Simulation summary

## film of BaF2 (111) (Fm-3m) on WC (10-11) (P-6m2)
r2SCAN+rVV10 results
remark: this method missed its lab check
static dielectric constant ε⊥ of the film perpendicular to its plane: 7.40

## epitaxial La2O3 on top of Si (111)
r2SCAN with dielectric-dependent hybrid r2SCAN band edges results
remark: this method failed its lab check
valence band step from La2O3 to Si: 2.32 eV
IPE barrier Φe: 3.88 eV

## NiSi on top of Si (001), with interfacial B
r2SCAN with HSE06 band edges results
remark: this method failed its lab check
electron barrier height: 0.68 eV
hole barrier height: 0.44 eV

## oxygen interstitial at the PtSi(001)/Si(001) interface, 0.84·10¹⁴ at./cm²
r²SCAN results
remark: another sort of site lies lower; an idealized interface; this method failed its lab check
energy of the interstitial configuration in the interior of silicon, measured from the primary interface site: 1.22 eV
energy at an interstitial site in the interface with respect to the main interfacial site: 0.00 eV
interstitial energy in the PtSi interior with respect to the main interface site: 2.79 eV
energy for Pt-site substitution in the PtSi interior with respect to the main interfacial site: 1.70 eV

## F-43m ZnSe(110) on F-43m CuBr(110)
r2SCAN+rVV10 results
remark: not checked against measurements
valence band step from CuBr to ZnSe: -1.02 eV
conduction band step from CuBr to ZnSe: -0.11 eV

## F-43m ZnTe(110) on Fm-3m ZrO2(110)
r2SCAN+rVV10 results
interfacial work of separation: 0.75 J/m²
smallest cross-interface atomic separation: 1.86 Å
interface dipole potential: 1.42 eV

## As in place of Si at the interface of NiSi2(110) on Si(110), 1.59×10¹⁴ per cm²
HSE06 results
remark: a nearly equal site gives another shift; an idealized interface; the same calculation in r2SCAN failed its lab check
electron injection barrier at the contact: 0.14 eV
hole Schottky barrier height: 1.01 eV

## film of HfO2 (100) (P42/nmc) on FeS2 (100) (Pa-3)
r2SCAN+rVV10 results
interfacial work of separation: 0.55 J/m²
smallest cross-interface atomic separation: 2.76 Å
interface dipole potential: 0.47 eV

## AgInSe2 (110) (I-42d)/ZnTe (110) (F-43m) heterojunction
r2SCAN+rVV10 results
remark: not checked against measurements
valence band step from ZnTe to AgInSe2: -0.30 eV
conduction band step from ZnTe to AgInSe2: -1.54 eV

## untwinned (type-A) CoSi2(111)/Si(111) heterointerface with Bi atoms occupying Si sites, 0.65·10¹⁴ at./cm²
r²SCAN results
remark: the contact is strongly strained; an idealized interface; this method failed its lab check
segregation energy from bulk Si: -0.42 eV
ΔE_seg (CoSi2 bulk → interface): -1.60 eV

## Ag (111) bonded to polar orthorhombic hafnia-structured HfO2 (110)
r2SCAN+rVV10 results
remark: this method failed a lab check: a work of adhesion's change between two substrates
interfacial work of separation: 1.04 J/m²
work of adhesion Wad (at most 2γ_metal): 1.04 J/m²
contact angle θ: 99 deg

## Pd2As on top of ZnO (0001)
r2SCAN with HSE06 band edges results
remark: this method failed its lab check
electron barrier height: -0.05 eV
hole barrier height: 2.55 eV